Computed values

- MgO3Zn2 (P-3m1, trigonal), neutral O monovacancy (V_O) (next to 6 Zn), 24-site supercell, all Δμ = 0 relative to the elemental phases: r²SCAN ΔEf 4.82 eV
- wurtzite-stannite Cu2ZnGeS4 (Pmn21), Co substituting for Cu, 25% Co: HLE17 net spin magnetization integrated over the cell 2 μ_B, maximum spin magnetic moment on a single atom 1.888 μ_B
- FeHfMnZr (F-43m, cubic), neutral Zr antisite on the Fe site (Zr_Fe), 32-site supercell, all Δμ = 0 relative to the elemental phases: r²SCAN (remark: doubtful: it includes the strain energy of another functional's geometry) ΔEf 1.93 eV
- Ca2Pd7GaP3 (I-4m2), neutral Ca-on-Pd antisite (site 3 of 4), 26-atom cell: TM electronic density of states near the Fermi level (within about 0.4 eV) 0.405 states/eV per atom